First-principles data

GGA-PBEsol gives a neutral Cu vacancy (next to 4 Co and 8 Cu) in RuCo6Cu5 in Pm (48-atom cell, from the pure elements) a formation energy of 1.44 eV. MS1 predicts that a neutral H vacancy (site 2 of 2) in CsH4AlO2F4 in C2/c (24-atom cell, from the pure elements) (remark: doubtful: it includes the strain energy of another functional's geometry) has a formation energy of 3.10 eV. GGA-PBEsol predicts that a neutral indium monovacancy (site 3 of 4) in Ga2In9Mg in #123 (24-atom host supercell, chemical potentials taken from the elemental phases) has a formation energy of 0.62 eV. r²SCAN+SOC gives a neutral copper monovacancy (site 3 of 4) in Cu6HfZr in #25 (32-atom host supercell, chemical potentials taken from the elemental phases) (remark: doubtful: it includes the strain energy of another functional's geometry) a formation energy of 0.91 eV. GGA-PBEsol predicts that a neutral indium monovacancy (site 5 of 6) in As4In6PSb in #156 (36-atom host supercell, chemical potentials taken from the elemental phases) has a formation energy of 1.61 eV. mBEEF predicts that a neutral magnesium-on-bismuth antisite in AuBi2Mg6 in #189 (27-atom host supercell, chemical potentials taken from the elemental phases) (remark: doubtful: it includes the strain energy of another functional's geometry) has a formation energy of 1.42 eV. GGA-PBEsol predicts that a neutral carbon interstitial defect in GeMg3Pt12 in #123 (32-atom host supercell, chemical potentials taken from the elemental phases) has a formation energy of 1.46 eV. WC predicts that a neutral indium-on-tin antisite (site 1 of 3) in InLa2Pd3Sn4 in #115 (30-atom host supercell, chemical potentials taken from the elemental phases) (remark: doubtful: it includes the strain energy of another functional's geometry) has a formation energy of 0.15 eV. r²SCAN+rVV10 predicts that a neutral lead self-interstitial in Cr2K2O8Pb in #166 (26-atom host supercell, chemical potentials taken from the elemental phases) has a formation energy of 4.90 eV. GGA-PBEsol predicts that a neutral silicon monovacancy in Ge5Si2 in #74 (28-atom cell, Si-rich growth conditions) (remark: doubtful: a label or description may not fit the structure that was computed) has a formation energy of 2.11 eV. GGA-PBEsol predicts that a neutral gold-on-sodium antisite in AuIn2Na3 in #227 (24-atom host supercell, chemical potentials taken from the elemental phases) has a formation energy of 0.24 eV. PET-OMat-S (machine-learned potential) predicts that a neutral molybdenum monovacancy in Cu2MoTi5 in #139 (32-atom host supercell, chemical potentials taken from the elemental phases) has a formation energy of 2.50 eV. HSE predicts that a neutral tantalum monovacancy in Au3Se4Ta in #215 (32-atom host supercell, chemical potentials taken from the elemental phases) (remark: doubtful: it includes the strain energy of another functional's geometry) has a formation energy of 6.35 eV. PET-OMat-S (machine-learned potential) predicts that a neutral iodine monovacancy in Ag4Br3I in #121 (32-atom host supercell, chemical potentials taken from the elemental phases) (remark: doubtful: the cell, or its vacuum, may be too small for this result) has a formation energy of 2.05 eV. HSE predicts that a neutral tin monovacancy (site 2 of 2) in a sheet of BiSbSnTe4 (28-atom host supercell, chemical potentials taken from the elemental phases) (remark: doubtful: it includes the strain energy of another functional's geometry) has a formation energy of 1.46 eV. rVV10 predicts that a neutral Zn vacancy in MgSn2ZnO4 in Pm (32-atom cell, from the pure elements) has a formation energy of 2.36 eV. HSE predicts that a neutral oxygen self-interstitial in LaN2OTa in #26 (40-atom host supercell, chemical potentials taken from the elemental phases) (remark: doubtful: it includes the strain energy of another functional's geometry) has a formation energy of -0.21 eV. r²SCAN+rVV10 gives a neutral gallium monovacancy (site 1 of 2) in Ga2MnO4 in #82 (35-atom host supercell, chemical potentials taken from the elemental phases) a formation energy of 5.96 eV. MS-B86bl gives a neutral calcium monovacancy (next to 2 Au and 14 Zn) in Au2Ca3Zn9 in #12 (28-atom host supercell, chemical potentials taken from the elemental phases) (remark: doubtful: it includes the strain energy of another functional's geometry) a formation energy of 2.46 eV. MS1 gives a neutral arsenic monovacancy (site 1 of 4) in As4BGa3 in #1 (32-atom host supercell, chemical potentials taken from the elemental phases) (remark: doubtful: it includes the strain energy of another functional's geometry) a formation energy of 2.82 eV. PET-OMat-S (machine-learned potential) predicts that a neutral hafnium-on-zirconium antisite (next to 4 C and 2 N) in CHfNZr in #119 (32-atom host supercell, chemical potentials taken from the elemental phases) has a formation energy of -0.15 eV. MACE-MPA-0 (machine-learned potential) gives a neutral barium monovacancy in Ba2IrO4 in #123 (28-atom host supercell, chemical potentials taken from the elemental phases) (remark: not the ground state) a formation energy of 5.24 eV. SOGGA predicts that a neutral barium monovacancy (site 1 of 2) in AlBa2O6Ru in #166 (40-atom host supercell, chemical potentials taken from the elemental phases) (remark: not the ground state; doubtful: it includes the strain energy of another functional's geometry) has a formation energy of 7.23 eV. MS-PBEl gives a neutral aluminum monovacancy (site 2 of 2) in Al2Ti in #194 (36-atom cell, Ti-rich growth conditions) (remark: doubtful: it includes the strain energy of another functional's geometry) a formation energy of 0.29 eV. GGA-PBEsol predicts that a neutral iridium-on-manganese antisite in IrMnSnTi in #216 (32-atom host supercell, chemical potentials taken from the elemental phases) (remark: doubtful) has a formation energy of 0.33 eV. HSE gives a neutral Au interstitial in Ba2SrAu in P4/mmm (32-atom cell, from the pure elements) (remark: doubtful: it includes the strain energy of another functional's geometry) a formation energy of -1.52 eV. HSE gives a neutral phosphorus-on-beryllium antisite in Be2P2Sr in #139 (25-atom host supercell, chemical potentials taken from the elemental phases) (remark: doubtful: it includes the strain energy of another functional's geometry) a formation energy of 4.11 eV. r²SCAN+rVV10 gives a neutral oxygen monovacancy (3-fold site) in MnO6Pt3 in #65 (30-atom host supercell, chemical potentials taken from the elemental phases) (remark: not the ground state; doubtful: it includes the strain energy of another functional's geometry) a formation energy of 2.71 eV. AM05 predicts that a neutral hydrogen interstitial defect in Mg2OS in #59 (32-atom host supercell, chemical potentials taken from the elemental phases) (remark: doubtful: it includes the strain energy of another functional's geometry) has a formation energy of 3.32 eV. MACE-MPA-0 (machine-learned potential) gives a neutral zinc-on-rhodium antisite in NiRhZn2 in #123 (32-atom host supercell, chemical potentials taken from the elemental phases) a formation energy of 0.85 eV. PET-OMat-S (machine-learned potential) gives a neutral copper-on-yttrium antisite in CuGe2Mg3Y3 in #189 (27-atom host supercell, chemical potentials taken from the elemental phases) a formation energy of 2.71 eV. r²SCAN+D4 gives a neutral nitrogen self-interstitial in Al2GaN3 in #129 (48-atom host supercell, chemical potentials taken from the elemental phases) (remark: doubtful: it includes the strain energy of another functional's geometry) a formation energy of 4.56 eV.